First-principles data

Cd2HgZn2S5 (Cm, No. 8) / r2SCAN / volume 23.0 Å³/atom
Hf2Zr2V3Fe3W2 (R3m, No. 160) / PBEsol / volume 15.4 Å³/atom